First-principles data

ωB97M-V//ωB97X-D3(BJ) run on an intermediate of the gas-phase ligand exchange Ni(CH2CHCH2)Cp + Al(CH3)3 → Ni(CH3)Cp + Al(CH2CHCH2)(CH3)2, singlet, with both the old and the new bonds (remark: not checked against measurements) finished: enthalpy at 298 K relative to the separated reactants = -6.0 kJ/mol